According to r2SCAN, Cs2NaTlF6 [Fm-3m] has a formation energy of -2.69 eV per atom.